Simulation summary

| crystal | symmetry | theory | electrons per atom (filled shells, F 2p) | band centre from the valence band top (filled shells, F 2p) [eV] |
|---|---|---|---|---|
| C₁₆H₁₆Ag₂F₆N₂O₆S₄ | P1̄, no. 2 | r²SCAN+rVV10 | 5.1 | -7.01 |